First-principles data

[RPBE//r2SCAN+rVV10] pristine TiN(100), reaction ZrCp(NMe2)3 → Zr(C5H5)(NMe2)2* + NMe2* (ZrCp(NMe2)3 = (cyclopentadienyl)tris(dimethylamido)zirconium), simulation cell cross-section 1.16 nm² (remark: r2SCAN+rVV10 missed its lab check on barriers; a higher saddle may lie on the way; a structure isn't fully relaxed; crowded by its periodic images): activation barrier from the adsorbed state = 0.85 eV, TS energy relative to separated reactants = 2.29 eV
[optB88-vdW//r2SCAN+rVV10] amorphous HfO2 with 6.7 OH/nm², reaction C8H18O3P* + H2O → OctPO3H2 + OH* at a full inhibitor layer of octylphosphonic acid (bound by OctPO3H2 + OH* → PC8H17O3* + H* + H2O; 5.0 per nm²), simulation cell cross-section 1.19 nm² (remark: r2SCAN+rVV10 missed its lab check on layers' densities and losses; a higher saddle may lie on the way; an unconfirmed saddle; one patch of a glass that a learned potential made; other bonds change too; the top comes before the co-reactant splits): activation barrier from the adsorbed state = 0.58 eV, TS energy relative to separated reactants = 0.31 eV